DFT results

| Formula | Symmetry | System | measured | Functional | Calculated direct gap E_g,dir [eV] |
|---|---|---|---|---|---|
| trigonal LiInTe₂ | P3m1, no. 156 | +1.5% biaxial strain in the (0001) plane | unstrained LiInTe2 (chalcopyrite, I-42d): band gap 1.46 eV | B3LYP | 0.921 |
| cubic NaAsF₆ | Fm3̄m, no. 225 | on the lattice of NaPF6 | - | PBE0@PBE | 8.743 |
| orthorhombic ordered Ga₀.₈₇₅Al₀.₁₂₅Sb | Pmm2, no. 25 | -1.6% biaxial strain in the (001) plane | - | HSE06@PBE | 0.903 |
| TiSi2GeO8 | P-1 | at 12 GPa | - | PBE0 | 4.329 |
| tetragonal Pb₂ZrSnO₆ | P4/mmm, no. 123 | - | - | WC | 2.275 |
| tetragonal ordered GaP₀.₅As₀.₂₅Sb₀.₂₅ | I4̄, no. 82 | - | - | HSE06@PBE | 1.439 |
| orthorhombic BaMgHfZrO₆ | Pmmm, no. 47 | - | - | HSE06@PBE | 3.611 |
| HfSeTe | - | two-dimensional crystal, +2.4% biaxial strain in its plane | - | HSE06 | 0.656 |
| pyrochlore Cd₂Ta₂O₇ | - | - | - | PBE | 2.539 |
| Ruddlesden–Popper Li₂SrNb₂O₇ | Cmcm, no. 63 | -0.75% biaxial strain in the (001) plane | - | HSE06@PBE | 3.726 |
| trigonal ordered GaP₀.₅As₀.₅ | P3m1, no. 156 | -2% biaxial strain in the (10-10) plane | GaP0.5As0.5 (alloy, F-43m): smallest direct gap 2.04 eV (polycrystal, 1e+17 carriers per cm³, 300 K, electroreflectance) | HSE06@PBE | 1.411 |
| cubic ordered K₀.₅Na₀.₅ZnF₃ | Fm3̄m, no. 225 | at 12 GPa | - | HSE03 | 5.725 |